{"compound": "single gas-phase pair of neutral B and Tl atoms", "system": "most stable electronic state found, E = 0 for the dissociated atoms", "method": "scalar-relativistic LDA", "remark": "not checked against measurements; lacks spin-orbit coupling, which matters here", "interaction energy at a separation of 1.4 Å [eV]": 7.201, "interaction energy at a separation of 1.5 Å [eV]": 3.641, "interaction energy at a separation of 1.6 Å [eV]": 1.279, "interaction energy at a separation of 1.8 Å [eV]": -1.243, "interaction energy at a separation of 2 Å [eV]": -2.168}
{"compound": "gas-phase dissociation TaF5(NCMe)⁻ → TaF4(NCMe)⁻ + F", "system": "NCMe: acetonitrile", "method": "ωB97M-V//ωB97X-D3(BJ)", "remark": "not checked against measurements", "energy change on dissociation at 0 K [eV]": 5.45}
{"compound": "β-Si3N4", "space_group": "#176", "system": "silicon–nitrogen divacancy, 3-fold Si-coordinated N site, mean distance 1.73 Å, total magnetic moment 1 μB for q = -2 and 0 μB for q = -3", "method": "r2SCAN + one-dimensional multiphonon theory with HSE06 coupling", "remark": "one charge is never the lowest (negative U); from an extrapolated curve; other routes probably dominate; such values missed their lab check badly, and real capture can be far faster", "direct multiphonon hole capture cross-section at 300 K, charge state -3 [cm²]": 3.4e-19}
{"compound": "a free-standing (001) film of 6 cation layers cut from tetragonal (P42/nmc) HfO2", "system": "indexed on a 3.6 × 3.6 × 5.2 Å cell, with 1 × (O added as a peroxide) on each face per 25 Å² cell", "method": "r2SCAN+rVV10", "remark": "not checked against measurements; it may have no barrier to the lower form; only metastable", "cation layer 1 effective coordination number (layers numbered from the higher-vacuum-level side)": 5.9, "cation layer 2 effective coordination number (layers numbered from the higher-vacuum-level side)": 6.3, "cation layer 3 effective coordination number (layers numbered from the higher-vacuum-level side)": 6.5, "cation layer 4 effective coordination number (layers numbered from the higher-vacuum-level side)": 6.5, "cation layer 5 effective coordination number (layers numbered from the higher-vacuum-level side)": 6.2, "cation layer 6 effective coordination number (layers numbered from the higher-vacuum-level side)": 5.9}